DFT results

Task: estimate the r2SCAN+rVV10, from the optical spectrum result for Ga3Te4 (P-43m).
Answer: free-carrier plasma frequency ωp 3.54 eV

Q: What does r2SCAN, from the optical spectrum give for Sc4GeS3 (I4/mmm)?
A: The free-carrier plasma frequency ωp is 4.58 eV.

Q: What does r2SCAN, from the optical spectrum give for ordered Hf0.25Ti0.75N (Cmmm, no. 65)?
A: The free-carrier plasma frequency ωp is 6.98 eV.

Task: estimate the r2SCAN, from the optical spectrum result for Pd13Ge2 (P-1, no. 2).
Answer: free-carrier plasma frequency ωp 3.81 eV

Task: estimate the r2SCAN, from the optical spectrum result for Y2MgS3 (P-3m1, no. 164).
Answer: free-carrier plasma frequency ωp 3.51 eV

Task: estimate the r2SCAN+rVV10, from the optical spectrum result for Zr3IrN (Cmcm).
Answer: free-carrier plasma frequency ωp 3.37 eV

Q: What does r2SCAN+rVV10, from the optical spectrum give for Sc4AsTe3 (Cmmm, no. 65)?
A: The free-carrier plasma frequency ωp is 3.03 eV.

Q: What does r2SCAN, from the optical spectrum give for LiCaPb (P-6m2, no. 187) (wavelength: 633, thickness: 10)?
A: The free-carrier plasma frequency ωp is 2.62 eV.

Task: estimate the r2SCAN+rVV10, from the optical spectrum result for Zr8C4N3 (C2/m, no. 12).
Answer: free-carrier plasma frequency ωp 3.59 eV

Task: estimate the r2SCAN, from the optical spectrum result for NbTe5 (Cmcm).
Answer: free-carrier plasma frequency ωp 3.45 eV

Q: What does r2SCAN, from the optical spectrum give for antiperovskite Ho3InN?
A: The free-carrier plasma frequency ωp is 3.31 eV.

Task: estimate the r2SCAN, from the optical spectrum result for Sc11Ga10 (I4/mmm, no. 139).
Answer: free-carrier plasma frequency ωp 1.66 eV

Q: What does r2SCAN, from the optical spectrum give for FeIr5Al6 (Cmmm) (wavelength: 633, thickness: 10)?
A: The free-carrier plasma frequency ωp is 4.99 eV.

Task: estimate the r2SCAN, from the optical spectrum result for MnNi6Ge (Fm-3m).
Answer: free-carrier plasma frequency ωp 4.02 eV

Q: What does r2SCAN+rVV10, from the optical spectrum give for Fe12As5 (R32, no. 155)?
A: The free-carrier plasma frequency ωp is 1.68 eV.

Q: What does r2SCAN, from the optical spectrum give for Cr3S4-type FeTi2S4 (C2/m)?
A: The free-carrier plasma frequency ωp is 2.13 eV.